1. initially bare amorphous HfO$_2$, with O replaced by 2 Br at 0.8 per nm², recoil ejection of HfBr from the surface, kick along the outward normal to the group HfBr as a whole with ligands that it shared with its neighbours, which has 5 Hf-O and 1 Br-Hf bonds to the surface and whose Hf lies 1.65 Å below the highest atom, 1.19 nm² cell at 0 K, one trajectory after a recoil of 20.77 eV, the departing fragment being the kicked atoms with any ligands that hung on them, less any that have broken away: r2SCAN molecular dynamics (remark: a learned potential made the glass) sum of the atomic-sphere magnetic moments of the departing fragment at 14.45 fs 0.00 μB, sum of the atomic-sphere magnetic moments of the departing fragment at 28.78 fs 0.00 μB, sum of the atomic-sphere magnetic moments of the departing fragment at 43.64 fs 0.00 μB, sum of the atomic-sphere magnetic moments of the departing fragment at 58.91 fs 0.00 μB, sum of the atomic-sphere magnetic moments of the departing fragment at 76.95 fs 0.00 μB, sum of the atomic-sphere magnetic moments of the departing fragment at 95.16 fs 0.00 μB
2. Br/Al(110) at a coverage of 6.7 atoms/nm², recoil ejection of Al from the surface, kick along the outward normal to the Al atom, which has 7 Al-Al and 2 Al-Br bonds to the surface and lies 2.24 Å below the highest atom, 0.90 nm² cell at 0 K, one trajectory after a recoil of 9.541 eV, the departing fragment being the kicked atoms with any ligands that hung on them, less any that have broken away: r2SCAN molecular dynamics sum of the atomic-sphere magnetic moments of the departing fragment at 6.6 fs 0.00 μB, sum of the atomic-sphere magnetic moments of the departing fragment at 13.85 fs 0.00 μB, sum of the atomic-sphere magnetic moments of the departing fragment at 21.97 fs 0.00 μB, sum of the atomic-sphere magnetic moments of the departing fragment at 44 fs 0.14 μB, sum of the atomic-sphere magnetic moments of the departing fragment at 149.56 fs 0.00 μB, sum of the atomic-sphere magnetic moments of the departing fragment at 211.89 fs 0.00 μB
3. reconstructed amorphous Si$_3$N$_4$ with NH$_2$ and NH, plus 6.9 HCl per nm², recoil ejection of SiCl2 from the surface, kick along the outward normal to the group SiCl2 as a whole, which has 2 Si-N bonds to the surface and whose Si lies 4.09 Å below the highest atom, 1.16 nm² cell at 0 K, one trajectory after a recoil of 28.07 eV, the departing fragment being the kicked atoms with any ligands that hung on them, less any that have broken away: r2SCAN molecular dynamics (remark: a learned potential made the glass) sum of the atomic-sphere magnetic moments of the departing fragment at 61.04 fs 0.79 μB, sum of the atomic-sphere magnetic moments of the departing fragment at 71.54 fs 0.80 μB, sum of the atomic-sphere magnetic moments of the departing fragment at 83.54 fs 0.76 μB, sum of the atomic-sphere magnetic moments of the departing fragment at 104.54 fs 0.32 μB, sum of the atomic-sphere magnetic moments of the departing fragment at 118.04 fs 0.36 μB